When WAlN2 (P3m1) is calculated with PBEsol, the min. optical phonon freq. at Γ (imag. as negative) is 172.6 1/cm.
When In2GaAlP4 (P-4m2) is calculated with BEEF-vdW, the E_form is -0.36 eV atom⁻¹.
We ran r2SCAN on Sn5S3Te2 (C2/m) and found that its E_form is -0.33 eV atom⁻¹.
We ran SevenNet-0 (machine-learned potential) on CdHg2Zn2O5 (R3m) and found that its G_Hill is 19.26 GPa, its E_Hill is 54.27 GPa, its elastic tensor component C11 is 122.6 GPa, its elastic tensor component C12 is 77.22 GPa, its elastic tensor component C13 is 82.58 GPa and its elastic tensor component C33 is 184.7 GPa.
When ScNiCuZn (F-43m) is calculated with LDA, the DOS within ~0.2 eV of E_F is 0.575 states/eV per atom and the average Fermi velocity is 5.241 10⁵ m/s.
When Cu2CdSnSe3Te (Cm) ((010) in-plane biaxial strain of -1.5%) is calculated with HSE06, the computed band gap is 0.70 eV.
We ran SevenNet-l3i5 (machine-learned potential) on CsNdSe2 (R-3m) and found that its elastic tensor component C44 is 15.95 GPa, its Poisson's ratio (Voigt–Reuss–Hill average) is 0.277, its polycrystalline P-wave velocity is 3.148 km s⁻¹, its transverse sound velocity v_t of the polycrystalline aggregate is 1.749 km s⁻¹ and its Debye temperature from elastic constants is 176.5 K.
We ran PET-OMAD-S+D3(BJ) (machine-learned potential) on In8PAs5Sb2 (R3m) and found that its E_form is -0.07 eV atom⁻¹.